{"formula": "tetragonal CoFeNi", "sg": "I4mm, tetragonal", "case": "(100) slab, 4.9 Å thick", "xc": "EAM (force field)", "surface formation energy [J m⁻²]": 2.00}
{"formula": "orthorhombic ordered Ge0.5Si0.5O2", "sg": "Pmn21, orthorhombic", "case": "(100) slab, 8.3 Å thick", "xc": "r2SCAN meta-GGA", "calculated band-gap energy [eV]": 1.75}
{"formula": "zinc blende CdTe", "sg": "F-43m, cubic", "case": "(110) slab, 9.1 Å thick", "xc": "HSE06@PBE", "VBM depth below vacuum [eV]": 5.69, "expt.": "ionisation energy 5.78 eV ((110) face, photothreshold)"}
{"formula": "3R-CaSi2", "sg": "R-3m, rhombohedral", "case": "(10-11) slab, 16.1 Å thick", "xc": "DFT (PBEsol)", "DOS within ~0.2 eV of E_F [states/eV per atom]": 0.361}